Compound; Space group; System; Method; Remark; Result
In4Te2SeS; #156; +2.25% shear deformation between [0001] and [1-100]; PET-MAD-S 1.6+D3(BJ) (machine-learned potential); -; "energy difference ΔE with respect to the unstrained lattice 0.413 meV atom⁻¹; shearing stress 0.195 GPa"
AlTaO4; Pbcn; +0.5% biaxial strain in the (010) plane; PET-MAD-S 1.6 (machine-learned potential); -; "energy difference ΔE with respect to the unstrained lattice 0.685 meV atom⁻¹; ⟨σ∥⟩ (tension positive) 2.214 GPa"
lanthanum yttriate; #156; (0001)-plane biaxial strain: +2%; DFT-PBE; -; "energy difference ΔE with respect to the unstrained lattice 8.850 meV atom⁻¹; ⟨σ∥⟩ (tension positive) 4.546 GPa"
HfSSe; #10; +1% [001] uniaxial strain, lateral dimensions fixed; rev-vdW-DF2; -; "energy difference ΔE with respect to the unstrained lattice 0.982 meV atom⁻¹; uniaxial tensile stress (negative in compression) 1.313 GPa"
titanium(IV) oxide(B); -; (001)-plane biaxial strain: -3%; DFT-PBEsol; -; "energy difference ΔE with respect to the unstrained lattice 25.56 meV atom⁻¹; ⟨σ∥⟩ (tension positive) -11.14 GPa"
Ga2AlSb3; #44; [100] axis strained uniaxially by -2%; DFT-PBEsol; -; "energy difference ΔE with respect to the unstrained lattice 3.100 meV atom⁻¹; uniaxial tensile stress (negative in compression) -1.699 GPa"
Zn2SeS; #115; (001)-plane biaxial strain: -1%; PBE+D3(BJ); -; "energy difference ΔE with respect to the unstrained lattice 1.299 meV atom⁻¹; ⟨σ∥⟩ (tension positive) -0.851 GPa"
Ta8C5; R-3m; +3% uniaxial strain along [0001]; MACE-MPA-0 (machine-learned potential); -; "energy difference ΔE with respect to the unstrained lattice 10.50 meV atom⁻¹; uniaxial tensile stress (negative in compression) 8.499 GPa"
CaCdAsI; #25; +3% [001] uniaxial strain, lateral dimensions fixed; PBE+D4; -; "energy difference ΔE with respect to the unstrained lattice 2.727 meV atom⁻¹; uniaxial tensile stress (negative in compression) 0.751 GPa"
GaAlBi2; #156; (0001)-plane biaxial strain: +3%, cell clamped out of plane; PET-OMAD-S (machine-learned potential); -; "energy difference ΔE with respect to the unstrained lattice 16.58 meV atom⁻¹; ⟨σ∥⟩ (tension positive) 2.571 GPa"
trigonal Te; P3121; +1.5% biaxial strain in the (0001) plane; PBEsol+D3; -; "energy difference ΔE with respect to the unstrained lattice 2.418 meV atom⁻¹; ⟨σ∥⟩ (tension positive) 0.710 GPa"
In4SbBi3; #51; +4.5% shear deformation between [100] and [001]; WC; doubtful; energy difference ΔE with respect to the unstrained lattice 2.357 meV atom⁻¹